formula; case; functional; remark; energy of the transition state relative to the gas-phase reactant [eV]
the reaction Ru(C6H6)(chd)* → Ru(C6H6)* + chd* on Ru(0001) precovered with 7.5 CO per nm²; 1.59 nm² cell, chd: 1,3-cyclohexadiene; rev-vdW-DF2; "this method missed its lab check on clean surfaces' barriers; the barrier may be too high, as the path starts above the reactants' lowest state; the path may rise further; any barrier to entering the layer is left out; only an estimate, as no saddle converged"; 0.20
(CH3)2NNH2* → N(CH3)2* + NH2* over Mo(110) precovered with acetylacetonate at 2.3 nm⁻²; 1.75 nm² cell, acac: acetylacetonate; rev-vdW-DF2; "this method missed its lab check on clean surfaces' barriers; the layer has a lower arrangement that the search missed; any barrier to entering the layer is left out"; -0.75
reaction Rh(cod)(Cp)* → Rh(cyclo[CCHCHCHCH])(cod)* + H* on Rh(211) precovered with 7.9 NH per nm²; 1.78 nm² cell, cod: 1,5-cyclooctadiene; RPBE//rev-vdW-DF2; -; 1.63
Al(CH3)2Cl(ad) → Al(CH3)2(ad) + Cl(ad) on Al/Sc-terminated Al3Sc(111) precovered with 7.7 × 10¹⁴ Br atoms/cm²; periodic surface cell of 1.16 square nanometres; RPBE//rev-vdW-DF2; "the saddle has no imaginary mode on a rigid slab; any barrier to entering the layer is left out; the saddle is mainly another motion than the bond's breaking"; 1.81
SiCl4* → SiCl3* + Cl* elementary reaction on Si-terminated PtSi ((011) facet, axes b < a < c) with an Pt precoverage of 17.7 per nm²; periodic surface cell of 1.58 square nanometres; RPBE//rev-vdW-DF2; the saddle is mainly another motion than the bond's breaking; 0.69
decomposition of SiH3N(CH3)2* to N(CH3)2* + SiH3* on C54-structured TiSi2(111) with Si termination and a precoverage of 8.8 Br/nm²; periodic surface cell of 1.36 square nanometres; rev-vdW-DF2; "this method missed its lab check on clean surfaces' barriers; the layer has a lower arrangement that the search missed; the surface itself rearranges; the layer rearranges into a higher form than its reference, and a lower one may exist; the search may have missed a lower arrangement of the layer; may include a further rebuilding of the surface; the layer is metastable; only an estimate, as no saddle converged"; 1.54
SiCl4* → SiCl3* + Cl* over Ni-terminated δ-Ni2Si(100) (axes b < a < c) in the presence of 7.6 O per nm²; periodic surface cell of 1.05 square nanometres; optB88-vdW//rev-vdW-DF2; "the same calculation in rev-vdW-DF2 missed its lab check on clean surfaces' barriers; the layer has a lower arrangement that the search missed; the surface itself rearranges; counts from the reactant's rearranged layer; may include a further rebuilding of the surface; any barrier to entering the layer is left out"; -0.08
reaction Co(iPr-dad)2* → Co(CH3CH(CH3)NCHCNCH(CH3)CH3)(iPr-dad)* + H* on Co/Si-terminated CoSi(100) precovered with 5.1 Cl per nm²; 1.56 nm² cell, iPr-dad: 1,4-diisopropyl-1,4-diazabutadiene; RPBE//rev-vdW-DF2; "the barrier may be far too high, as the path may not begin at the reactant's lowest pose; any barrier to entering the layer is left out"; 2.14
reaction Si2Cl6* → SiCl2SiCl3* + Cl* on Si-terminated NbSi2(10-12) precovered with 3.9 CH3O per nm²; periodic surface cell of 1.53 square nanometres; r2SCAN+rVV10//rev-vdW-DF2; "the same calculation in rev-vdW-DF2 missed its lab check on clean surfaces' barriers; the layer rearranges into a higher form than its reference, and a lower one may exist; any barrier to entering the layer is left out"; -0.08
elementary step N2H4* → NH2NH* + H* on Ir(211) precovered with 1.6 cyclopentadienyl groups per nm²; periodic surface cell of 1.82 square nanometres; rev-vdW-DF2; "this method missed its lab check on clean surfaces' barriers; any barrier to entering the layer is left out"; -1.05
reaction AlCl3* → AlCl2* + Cl* on Al-terminated θ-CuAl2(001) precovered with 2.2 acac per nm²; 1.83 nm² cell, acac: acetylacetonate; rev-vdW-DF2; "this method missed its lab check on clean surfaces' barriers; the saddle has no imaginary mode on a rigid slab; the surface itself rearranges; counts from the reactant's rearranged layer; the top may be too high, as its layer is in a higher form than the reactant's"; -1.39
decomposition of adsorbed HCl to Cl and H adatoms on Si-terminated tetragonal-phase WSi2(112) already carrying 7.2 N adatoms per square nanometer; periodic surface cell of 1.24 square nanometres; optB88-vdW//rev-vdW-DF2; "the same calculation in rev-vdW-DF2 missed its lab check on clean surfaces' barriers; the saddle has no imaginary mode on a rigid slab; the surface itself rearranges; any barrier to entering the layer is left out"; -0.24
reaction Ni(dmap)2* → Ni(CH3N(CH3)CH2C(CH3)O)(dmap)* + H* on Al/Ni-terminated NiAl(110) precovered with 11.0 H per nm²; 1.64 nm² cell, dmap: 1-dimethylamino-2-propoxide; rev-vdW-DF2; "this method missed its lab check on clean surfaces' barriers; the saddle has no imaginary mode on a rigid slab; any barrier to entering the layer is left out"; -0.34